DFT results

Formula	Case	Theory	Remark	Result
Si3N4(0001) (β phase) covered by NH2 at 6.0 per nm² and NH at 6.0 per nm²	etch step (*N)2(*NH)SiF + HF(g) + H2O(g) → (*N)(*NH)SiF2 + *NH + H2O(g) (HF breaking the Si-N back bond (to *N), with H2O as the proton's relay), surface area of 1.50 nm² per cell	r2SCAN+rVV10	the saddle covers only a later part of the step	Bader charge of the reacting Si atom in the activated complex 3.28 e; Bader charge of the reacting N atom in the activated complex -2.04 e; Bader charge of the reacting F atom in the activated complex -0.88 e; Bader charge of the reacting O atom in the activated complex -1.21 e
gas-phase ligand exchange between Ga(CH3)3 and AlI3 to form Ga(CH3)2I and Al(CH3)I2	-	PW6B95-D3(BJ)//ωB97X-D3(BJ)	not checked against measurements	enthalpy of reaction at 298 K -28.1 kJ mol⁻¹
gas-phase dissociation ScMe2(OH) → ScMe(OH) + CH3	-	r2SCAN-D4//ωB97X-D3(BJ)	not checked against measurements	BDE at 0 K 2.70 eV
interstitial H at the Σ3 (111)[1-10] symmetric tilt grain boundary in CsCl-type RuAl	6.49 solute atoms per nm²	r2SCAN	-	nearest-neighbor H-Ru distance (shortest) 1.68 Å; nearest-neighbor H-Al distance (shortest) 1.91 Å; Bader charge of the H solute -0.52 e; grain boundary expansion relative to the clean boundary, measured along the boundary normal 0.14 Å